Calculated properties

methylated a-SiO2 (SiOCH model) with 2.8 Si-CH3 and 1.4 OH per nm², reaction O-H* + Hf(NMe2)4 → O-Hf(NMe2)3* + HNMe2 (Hf(NMe2)4 = tetrakis(dimethylamido)hafnium) at a full inhibitor layer of butylphosphonic acid (bound by BuPO3H2 + OH* → PC4H10O3* + H2O; 0.7 per nm²), lateral cell area: 1.45 nm²
functional: HSE06-D3(BJ)//r2SCAN+rVV10
remark: not checked against measurements; one patch of a glass that a learned potential made; the slab may have a lower form; the top may be a constrained point on the way into the layer
transition-state energy (relative to the separated reactants): -0.43 eV